Calculated properties

At the r²SCAN level, Ga<sub>5</sub>IrLa (space group #123) shows an average Bader charge of La of 1.28 e, an average Bader charge of Ir of -1.42 e and an average Bader charge of Ga of 0.03 e.

At the r²SCAN+U level, LiAc3V2O9 (space group C2) shows an average Bader charge of Li of 0.90 e, an average Bader charge of Ac of 2.29 e, an average Bader charge of V of 2.16 e and an average Bader charge of O of -1.34 e.